Calculated properties

We ran transition-state theory on r2SCAN+rVV10 on the reaction HfI4 → HfI3* + I* at a full inhibitor layer of aniline (bound by aniline → C6H6N* + ½ H2; 2.7 per nm²), less one molecule per cell, on bare W(110) slab (1.48 nm² supercell, gas pressure 10 Pa) (remark: not checked against measurements; other bonds change too; with estimated vibrations) and found that its log10 of the backward rate constant (s⁻¹) at 250 °C is -2.2.
We ran transition-state theory on r2SCAN+rVV10 on the reaction Mo(CO)6 → Mo(CO)5* + CO* at a full inhibitor layer of acetylacetone (enol) (bound by Hacac → C5H7O2* + ½ H2; 3.4 per nm²) on clean (100) surface of TiN (1.78 nm² supercell, gas pressure 10 Pa) (remark: not checked against measurements; with estimated vibrations) and found that its log10 of the backward rate constant (s⁻¹) at 250 °C is 12.1.
We ran transition-state theory on r2SCAN+rVV10 on the reaction [C2H5O]* + Hf(NEtMe)4 → NEtMe* + [C2H5O]Hf(NEtMe)3 (Hf(NEtMe)4 = tetrakis(ethylmethylamido)hafnium) at a full inhibitor layer of ethanol (bound by EtOH + OH* → C2H5O* + H2O; 5.9 per nm²) on amorphous HfO₂ with 6.7×10¹⁴ OH/cm² (1.19 nm² supercell, gas pressure 10 Pa) (remark: not checked against measurements; from a constrained structure, not a true saddle; one patch of a glass that a learned potential made; with estimated vibrations) and found that its log10 of the backward rate constant (s⁻¹) at 250 °C is -7.9 and its log10 of the reaction probability per impingement at T = 250 °C is -30.7.
We ran transition-state theory on r2SCAN+rVV10 on the reaction [C5HF6O2]* + HfCl4 → Cl* + [C5HF6O2]HfCl3* at a full inhibitor layer of hexafluoroacetylacetone (enol) (bound by Hhfac → C5HO2F6* + ½ H2; 2.7 per nm²) on bare Cu(111) slab (1.48 nm² supercell, gas pressure 10 Pa) (remark: not checked against measurements; a higher saddle may lie on the way; a product has no bond to the surface, and might desorb; from a constrained structure, not a true saddle; the top may be a constrained point on the way into the layer; with estimated vibrations) and found that its log10 of the backward rate constant (s⁻¹) at 250 °C is -2.7.
We ran transition-state theory on optB88-vdW//r2SCAN+rVV10 on the reaction Ru(tmm)(CO)3 → Ru(tmm)(CO)2* + CO* (Ru(tmm)(CO)3 = tricarbonyl(trimethylenemethane)ruthenium) at a full inhibitor layer of dichlorodimethylsilane (bound by SiMe2Cl2 → SiC2H5Cl2* + ½ H2; 2.5 per nm²), less one molecule per cell, on bare Ru(0001) slab (1.57 nm² supercell, gas pressure 10 Pa) (remark: not checked against measurements; the inhibitors move aside, over an unknown barrier; with estimated vibrations) and found that its log10 of the backward rate constant (s⁻¹) at 250 °C is 12.0 and its log10 of the reaction probability per impingement at T = 250 °C is 0.0.